Simulation summary

formula	case	method	remark	result
O/Al(100) at a coverage of 6.3 atoms/nm²	recoil ejection of O from the surface, outward normal impulse on an outermost oxygen atom bound to the surface via 3 aluminum neighbors, 1.27 nm² simulation cell at 0 K	PBEsol on r²SCAN geometries	the same calculation in r2SCAN missed its lab check on differences between elements' cohesive energies	ΔE for removal of neutral O to infinity (all atoms frozen) 8.93 eV
gaseous GeCl2(C2H4)	name: dichloro(ethylene)germanium	G0W0@ωB97X-D3(BJ)//ωB97X-D3(BJ)	not checked against measurements	ionisation energy of occupied level 11, counted from the highest, degenerate levels grouped 20.5 eV; ionisation energy of occupied level 12, counted from the highest, degenerate levels grouped 24.1 eV; ionisation energy of occupied level 13, counted from the highest, degenerate levels grouped 25.1 eV; ionisation energy of occupied level 14, counted from the highest, degenerate levels grouped 25.3 eV
OH/H-terminated Ge(100)-(2×1) (one of each per dimer, all OH on the same side of the dimer row)	band of the symmetric C-H stretch of CH3 bonded to Si (3 modes per cell) at the reacting site after the step O-H* + SiMe3(NMe2) → O-SiMe3* + HNMe2, 1.3 nm² supercell	PBEsol	not checked against measurements; the product may have lower forms	integrated IR absorption intensity per cell, polarised along the surface normal 1.5 km/mol
F-modified a-HfO2 (O → 2 F, 2.5 per nm²), initially bare	recoil ejection of HfF from the surface, outward-normal kick to the whole HfF group incl. shared ligands, 3 Hf-O, 3 Hf-F and 1 F-Hf bonds to the surface, Hf 2.83 Å below the highest atom, 1.19 nm² cell, 0 K, one trajectory, 17.96 eV recoil	r²SCAN molecular dynamics	may be off, as the trajectory didn't conserve energy well; a learned potential made the glass	increase in potential energy at t = 14.07 fs 2.65 eV; increase in potential energy at t = 26.33 fs 5.22 eV; increase in potential energy at t = 42.69 fs 7.43 eV; increase in potential energy at t = 63.1 fs 8.88 eV; increase in potential energy at t = 87.46 fs 9.60 eV; increase in potential energy at t = 115.94 fs 11.65 eV